Relaxed structures from a DFT study of Zr(CH3O)(MeCp) adsorbed on Al-terminated D023-ZrAl3(110)

They can include metastable forms and reference structures, such as a clean host or a free molecule. Learned potentials proposed many of the starting structures, and made any amorphous part.

A slab (Al66C7H10OZr19), relaxed in rev-vdW-DF2 with the first 48 atoms held:
103
Lattice="12.1265 0 0 -0.2084 12.1247 0 0 0 27.5" pbc="T T F"
Al 6.063 0 6
Al 0.993 1.01 6
Al 8.05 2.021 6
Al 2.979 3.031 6
Al 10.036 4.042 6
Al 4.966 5.052 6
Al -0.104 6.062 6
Al 6.952 7.073 6
Al 1.882 8.083 6
Al 8.938 9.094 6
Al 3.869 10.104 6
Al 10.925 11.114 6
Al 3.529 0.505 7.417
Zr 10.662 1.439 7.417
Zr 5.437 2.602 7.417
Al 0.444 3.537 7.417
Al 7.502 4.546 7.417
Zr 2.508 5.481 7.417
Zr 9.41 6.644 7.417
Al 4.416 7.579 7.417
Al 11.474 8.588 7.417
Zr 6.481 9.523 7.417
Zr 1.256 10.685 7.417
Al 8.389 11.62 7.417
Al 6.063 0 8.834
Al 0.993 1.01 8.834
Al 8.05 2.021 8.834
Al 2.979 3.031 8.834
Al 10.036 4.042 8.834
Al 4.966 5.052 8.834
Al -0.104 6.062 8.834
Al 6.952 7.073 8.834
Al 1.882 8.083 8.834
Al 8.938 9.094 8.834
Al 3.869 10.104 8.834
Al 10.925 11.114 8.834
Zr 3.451 0.581 10.25
Al 10.584 1.516 10.25
Al 5.515 2.525 10.25
Zr 0.522 3.46 10.25
Zr 7.423 4.623 10.25
Al 2.43 5.558 10.25
Al 9.488 6.567 10.25
Zr 4.495 7.502 10.25
Zr 11.396 8.665 10.25
Al 6.403 9.599 10.25
Al 1.334 10.608 10.25
Zr 8.467 11.543 10.25
Al 6.083 0.007 11.64
Al 8.057 2.023 11.575
Al 10.04 4.036 11.587
Al 12.017 6.057 11.584
Al 1.876 8.084 11.562
Al 3.868 10.104 11.599
Al 1.016 1.026 11.743
Al 2.978 3.022 11.696
Al 4.982 5.056 11.718
Al 6.932 7.06 11.725
Al 8.944 9.108 11.723
Al 10.919 11.103 11.716
Zr 9.414 6.627 13.047
Al 3.55 0.463 13.109
Zr 10.68 1.433 13.067
Zr 5.448 2.587 13.057
Zr 2.503 5.459 13.055
Zr 6.465 9.531 13.051
Zr 1.258 10.671 13.059
Al 0.52 3.441 13.417
Al 7.435 4.606 13.419
Al 4.468 7.517 13.422
Al 11.387 8.654 13.422
Al 8.43 11.575 13.392
Al 8.077 2.027 14.217
Al 10.045 4.036 14.239
Al 12.013 6.047 14.23
Al 1.841 8.048 14.184
Al 3.856 10.055 14.346
Al 6.086 0.025 14.355
Al 2.99 2.995 14.52
Al 4.966 5.07 14.54
Al 6.939 7.066 14.542
Al 8.925 9.107 14.538
Al 10.887 11.113 14.547
Al 1.036 0.966 14.688
Zr 3.633 0.468 15.978
O 3.547 10.457 16.164
H 3.022 8.603 16.93
H 5.838 2.524 17.06
H 3.324 3.513 17.11
H 4.752 9.041 17.101
C 3.72 9.434 17.14
C 3.627 2.518 17.433
C 4.962 2.021 17.464
H 6.989 0.146 17.713
C 4.963 0.759 18.113
C 2.784 1.554 18.057
H 3.513 9.826 18.145
H 1.714 1.65 18.222
H 5.756 10.979 18.379
C 5.966 12.057 18.42
C 3.61 0.475 18.472
H 3.057 11.709 18.992
H 6.542 0.157 19.435

A slab (Al66C7H10OZr19), relaxed in rev-vdW-DF2 with the first 48 atoms held:
103
Lattice="12.1265 0 0 -0.2084 12.1247 0 0 0 27.5" pbc="T T F"
Al 6.063 0 6
Al 0.993 1.01 6
Al 8.05 2.021 6
Al 2.979 3.031 6
Al 10.036 4.042 6
Al 4.966 5.052 6
Al -0.104 6.062 6
Al 6.952 7.073 6
Al 1.882 8.083 6
Al 8.938 9.094 6
Al 3.869 10.104 6
Al 10.925 11.114 6
Al 3.529 0.505 7.417
Zr 10.662 1.439 7.417
Zr 5.437 2.602 7.417
Al 0.444 3.537 7.417
Al 7.502 4.546 7.417
Zr 2.508 5.481 7.417
Zr 9.41 6.644 7.417
Al 4.416 7.579 7.417
Al 11.474 8.588 7.417
Zr 6.481 9.523 7.417
Zr 1.256 10.685 7.417
Al 8.389 11.62 7.417
Al 6.063 0 8.834
Al 0.993 1.01 8.834
Al 8.05 2.021 8.834
Al 2.979 3.031 8.834
Al 10.036 4.042 8.834
Al 4.966 5.052 8.834
Al -0.104 6.062 8.834
Al 6.952 7.073 8.834
Al 1.882 8.083 8.834
Al 8.938 9.094 8.834
Al 3.869 10.104 8.834
Al 10.925 11.114 8.834
Zr 3.451 0.581 10.25
Al 10.584 1.516 10.25
Al 5.515 2.525 10.25
Zr 0.522 3.46 10.25
Zr 7.423 4.623 10.25
Al 2.43 5.558 10.25
Al 9.488 6.567 10.25
Zr 4.495 7.502 10.25
Zr 11.396 8.665 10.25
Al 6.403 9.599 10.25
Al 1.334 10.608 10.25
Zr 8.467 11.543 10.25
Al 6.064 0.001 11.598
Al 8.056 2.043 11.646
Al 10.038 4.049 11.568
Al 12.017 6.066 11.588
Al 1.877 8.078 11.584
Al 3.87 10.099 11.564
Al 0.996 1.026 11.717
Al 2.967 3.01 11.726
Al 4.98 5.058 11.722
Al 6.94 7.066 11.716
Al 8.953 9.116 11.739
Al 10.914 11.113 11.7
Zr 2.492 5.485 13.047
Zr 10.645 1.451 13.06
Zr 5.447 2.586 13.05
Zr 9.404 6.662 13.065
Zr 6.467 9.524 13.059
Zr 1.235 10.68 13.055
Al 8.344 11.644 13.108
Al 3.469 0.554 13.418
Al 0.505 3.47 13.419
Al 7.457 4.585 13.39
Al 4.485 7.493 13.423
Al 11.379 8.664 13.418
Al 10.041 4.072 14.206
Al 12.017 6.071 14.24
Al 1.868 8.074 14.23
Al 3.836 10.062 14.189
Al 5.802 12.109 14.341
Al 8.075 2.047 14.374
Al 1.016 1.008 14.536
Al 2.973 3.018 14.543
Al 4.981 5.038 14.537
Al 6.953 7.034 14.547
Al 10.895 11.132 14.527
Al 8.896 9.134 14.674
Zr 8.348 11.7 15.979
O 6.208 11.828 16.155
H 11.174 2.286 16.679
H 4.305 11.754 16.98
H 5.334 1.22 17.089
C 5.484 0.128 17.151
H 11.394 11.627 17.196
H 9.763 3.014 17.485
C 10.357 11.747 17.508
C 10.53 2.231 17.571
C 9.914 0.877 17.725
H 9.731 9.638 17.97
C 9.496 10.699 17.958
H 5.643 11.987 18.151
C 8.639 0.589 18.278
C 8.305 11.304 18.43
H 7.893 1.336 18.543
H 11.155 2.462 18.45
H 7.438 10.771 18.816

A slab (Al66C7H10OZr19), relaxed in rev-vdW-DF2 with the first 48 atoms held:
103
Lattice="12.1265 0 0 -0.2084 12.1247 0 0 0 27.5" pbc="T T F"
Al 6.063 0 6
Al 0.993 1.01 6
Al 8.05 2.021 6
Al 2.979 3.031 6
Al 10.036 4.042 6
Al 4.966 5.052 6
Al -0.104 6.062 6
Al 6.952 7.073 6
Al 1.882 8.083 6
Al 8.938 9.094 6
Al 3.869 10.104 6
Al 10.925 11.114 6
Al 3.529 0.505 7.417
Zr 10.662 1.439 7.417
Zr 5.437 2.602 7.417
Al 0.444 3.537 7.417
Al 7.502 4.546 7.417
Zr 2.508 5.481 7.417
Zr 9.41 6.644 7.417
Al 4.416 7.579 7.417
Al 11.474 8.588 7.417
Zr 6.481 9.523 7.417
Zr 1.256 10.685 7.417
Al 8.389 11.62 7.417
Al 6.063 0 8.834
Al 0.993 1.01 8.834
Al 8.05 2.021 8.834
Al 2.979 3.031 8.834
Al 10.036 4.042 8.834
Al 4.966 5.052 8.834
Al -0.104 6.062 8.834
Al 6.952 7.073 8.834
Al 1.882 8.083 8.834
Al 8.938 9.094 8.834
Al 3.869 10.104 8.834
Al 10.925 11.114 8.834
Zr 3.451 0.581 10.25
Al 10.584 1.516 10.25
Al 5.515 2.525 10.25
Zr 0.522 3.46 10.25
Zr 7.423 4.623 10.25
Al 2.43 5.558 10.25
Al 9.488 6.567 10.25
Zr 4.495 7.502 10.25
Zr 11.396 8.665 10.25
Al 6.403 9.599 10.25
Al 1.334 10.608 10.25
Zr 8.467 11.543 10.25
Al 6.063 0.001 11.6
Al 8.056 2.042 11.643
Al 10.039 4.049 11.575
Al 12.017 6.066 11.588
Al 1.877 8.078 11.585
Al 3.87 10.099 11.564
Al 0.997 1.026 11.718
Al 2.967 3.011 11.726
Al 4.98 5.057 11.722
Al 6.94 7.066 11.716
Al 8.953 9.115 11.738
Al 10.915 11.113 11.697
Zr 2.493 5.485 13.047
Zr 10.646 1.45 13.061
Zr 5.447 2.586 13.052
Zr 9.405 6.66 13.065
Zr 6.467 9.525 13.059
Zr 1.235 10.68 13.056
Al 8.345 11.644 13.104
Al 3.466 0.556 13.423
Al 0.505 3.473 13.418
Al 7.459 4.583 13.389
Al 4.485 7.493 13.424
Al 11.381 8.66 13.413
Al 10.042 4.068 14.218
Al 12.017 6.07 14.241
Al 1.868 8.074 14.232
Al 3.835 10.063 14.189
Al 5.801 12.109 14.347
Al 8.074 2.043 14.367
Al 1.011 1.013 14.539
Al 2.973 3.019 14.541
Al 4.982 5.038 14.537
Al 6.954 7.032 14.547
Al 10.891 11.125 14.519
Al 8.894 9.131 14.665
Zr 8.353 11.697 15.969
O 6.216 11.811 16.16
H 4.326 11.665 17.001
H 5.31 1.151 17.138
H 11.425 11.718 17.112
C 5.491 0.062 17.174
H 10.243 1.902 17.325
H 10.759 9.023 17.377
C 10.393 11.815 17.447
C 9.893 0.916 17.619
C 9.599 10.745 17.968
H 9.197 8.626 18.128
C 8.657 0.613 18.239
C 10.044 9.326 18.155
H 5.669 11.909 18.163
C 8.393 11.33 18.442
H 7.877 1.332 18.483
H 7.566 10.775 18.886
H 10.542 9.213 19.132

A slab (Al66C7H10OZr19), relaxed in rev-vdW-DF2 with the first 48 atoms held:
103
Lattice="12.1265 0 0 -0.2084 12.1247 0 0 0 27.5" pbc="T T F"
Al 6.063 0 6
Al 0.993 1.01 6
Al 8.05 2.021 6
Al 2.979 3.031 6
Al 10.036 4.042 6
Al 4.966 5.052 6
Al -0.104 6.062 6
Al 6.952 7.073 6
Al 1.882 8.083 6
Al 8.938 9.094 6
Al 3.869 10.104 6
Al 10.925 11.114 6
Al 3.529 0.505 7.417
Zr 10.662 1.439 7.417
Zr 5.437 2.602 7.417
Al 0.444 3.537 7.417
Al 7.502 4.546 7.417
Zr 2.508 5.481 7.417
Zr 9.41 6.644 7.417
Al 4.416 7.579 7.417
Al 11.474 8.588 7.417
Zr 6.481 9.523 7.417
Zr 1.256 10.685 7.417
Al 8.389 11.62 7.417
Al 6.063 0 8.834
Al 0.993 1.01 8.834
Al 8.05 2.021 8.834
Al 2.979 3.031 8.834
Al 10.036 4.042 8.834
Al 4.966 5.052 8.834
Al -0.104 6.062 8.834
Al 6.952 7.073 8.834
Al 1.882 8.083 8.834
Al 8.938 9.094 8.834
Al 3.869 10.104 8.834
Al 10.925 11.114 8.834
Zr 3.451 0.581 10.25
Al 10.584 1.516 10.25
Al 5.515 2.525 10.25
Zr 0.522 3.46 10.25
Zr 7.423 4.623 10.25
Al 2.43 5.558 10.25
Al 9.488 6.567 10.25
Zr 4.495 7.502 10.25
Zr 11.396 8.665 10.25
Al 6.403 9.599 10.25
Al 1.334 10.608 10.25
Zr 8.467 11.543 10.25
Al 6.063 0.001 11.6
Al 8.056 2.042 11.643
Al 10.038 4.05 11.575
Al 12.017 6.066 11.587
Al 1.877 8.078 11.585
Al 3.87 10.098 11.564
Al 0.997 1.026 11.718
Al 2.967 3.011 11.726
Al 4.98 5.058 11.722
Al 6.94 7.066 11.716
Al 8.953 9.115 11.739
Al 10.915 11.113 11.697
Zr 2.492 5.485 13.047
Zr 10.645 1.45 13.061
Zr 5.447 2.586 13.051
Zr 9.404 6.66 13.065
Zr 6.467 9.525 13.06
Zr 1.234 10.68 13.056
Al 8.345 11.644 13.103
Al 3.466 0.556 13.423
Al 0.504 3.472 13.418
Al 7.459 4.583 13.389
Al 4.485 7.493 13.423
Al 11.38 8.66 13.413
Al 10.042 4.068 14.218
Al 12.017 6.07 14.241
Al 1.868 8.074 14.232
Al 3.835 10.063 14.19
Al 5.8 12.108 14.347
Al 8.074 2.043 14.366
Al 1.01 1.013 14.54
Al 2.973 3.019 14.542
Al 4.982 5.038 14.537
Al 6.953 7.032 14.547
Al 10.89 11.124 14.519
Al 8.893 9.131 14.665
Zr 8.351 11.696 15.968
O 6.213 11.818 16.16
H 4.324 11.704 17.009
H 5.324 1.185 17.116
H 11.423 11.661 17.114
C 5.495 0.095 17.17
H 10.29 1.876 17.306
H 10.695 8.981 17.394
C 10.392 11.782 17.446
C 9.919 0.9 17.609
C 9.574 10.734 17.973
H 9.123 8.626 18.148
C 8.677 0.629 18.23
C 9.986 9.306 18.17
H 5.673 11.956 18.163
C 8.382 11.349 18.443
H 7.913 1.366 18.468
H 7.543 10.815 18.891
H 10.482 9.187 19.148

A slab (Al66C7H10OZr19), relaxed in rev-vdW-DF2 with the first 48 atoms held:
103
Lattice="12.1265 0 0 -0.2084 12.1247 0 0 0 27.5" pbc="T T F"
Al 6.063 0 6
Al 0.993 1.01 6
Al 8.05 2.021 6
Al 2.979 3.031 6
Al 10.036 4.042 6
Al 4.966 5.052 6
Al -0.104 6.062 6
Al 6.952 7.073 6
Al 1.882 8.083 6
Al 8.938 9.094 6
Al 3.869 10.104 6
Al 10.925 11.114 6
Al 3.529 0.505 7.417
Zr 10.662 1.439 7.417
Zr 5.437 2.602 7.417
Al 0.444 3.537 7.417
Al 7.502 4.546 7.417
Zr 2.508 5.481 7.417
Zr 9.41 6.644 7.417
Al 4.416 7.579 7.417
Al 11.474 8.588 7.417
Zr 6.481 9.523 7.417
Zr 1.256 10.685 7.417
Al 8.389 11.62 7.417
Al 6.063 0 8.834
Al 0.993 1.01 8.834
Al 8.05 2.021 8.834
Al 2.979 3.031 8.834
Al 10.036 4.042 8.834
Al 4.966 5.052 8.834
Al -0.104 6.062 8.834
Al 6.952 7.073 8.834
Al 1.882 8.083 8.834
Al 8.938 9.094 8.834
Al 3.869 10.104 8.834
Al 10.925 11.114 8.834
Zr 3.451 0.581 10.25
Al 10.584 1.516 10.25
Al 5.515 2.525 10.25
Zr 0.522 3.46 10.25
Zr 7.423 4.623 10.25
Al 2.43 5.558 10.25
Al 9.488 6.567 10.25
Zr 4.495 7.502 10.25
Zr 11.396 8.665 10.25
Al 6.403 9.599 10.25
Al 1.334 10.608 10.25
Zr 8.467 11.543 10.25
Al 8.051 2.015 11.564
Al 10.036 4.042 11.598
Al -0.097 6.082 11.638
Al 1.885 8.091 11.574
Al 3.863 10.108 11.587
Al 5.85 12.12 11.584
Al 1.009 1.034 11.743
Al 2.971 3.03 11.695
Al 4.971 5.068 11.718
Al 6.941 7.053 11.725
Al 8.953 9.1 11.722
Al 10.914 11.109 11.716
Zr 6.465 9.527 13.047
Zr 10.648 1.442 13.059
Zr 5.415 2.597 13.056
Al 0.403 3.558 13.109
Zr 2.493 5.493 13.057
Zr 9.42 6.628 13.05
Zr 1.25 10.704 13.068
Al 3.431 0.58 13.417
Al 7.44 4.597 13.421
Al 4.478 7.513 13.42
Al 11.429 8.63 13.392
Al 8.457 11.535 13.422
Al 8.017 1.981 14.188
Al 1.888 8.112 14.216
Al 3.863 10.113 14.239
Al 5.84 12.116 14.23
Al 9.989 4.026 14.343
Al -0.079 6.089 14.352
Al 2.942 3.041 14.519
Al 4.985 5.052 14.539
Al 6.947 7.06 14.542
Al 8.953 9.081 14.538
Al 10.924 11.078 14.548
Al 0.947 1.056 14.689
Zr 0.407 3.651 15.979
O 10.395 3.752 16.167
H 8.504 3.422 16.952
H 9.087 5.113 17.048
H 2.54 5.824 16.993
H 3.441 3.279 17.126
C 9.39 4.055 17.134
C 2.458 3.629 17.439
C 2.007 4.979 17.425
H 0.215 7.085 17.615
C 1.463 2.84 18.085
H 9.767 3.859 18.146
C 0.743 5.046 18.066
H 1.52 1.774 18.285
H 11.005 6.129 18.293
C -0.037 6.296 18.338
C 0.412 3.717 18.469
H 11.636 3.422 19
H 0.195 6.678 19.347
